compound & space group & theory & result \\
\hline
CoNiAs4 & P2/m & r2SCAN & elastic constant (C11) 224 GPa; elastic constant (C12) 124 GPa; elastic constant (C13) 62.8 GPa; elastic constant (C22) 187 GPa; elastic constant (C23) 49.9 GPa; elastic constant (C33) 322 GPa \\
Sc-Mg-Ag compound Sc4MgAg & #123 & r2SCAN & unscreened plasma energy of free electrons 3.17 eV; least unscreened plasma energy over polarisations 2.57 eV; lowest plasmon 12.04 eV; plasmonic quality −ε1/ε2 at 633 nm 0.19; sunlight absorbed by an opaque piece 42 %; daylight through a 10 nm film 29 % \\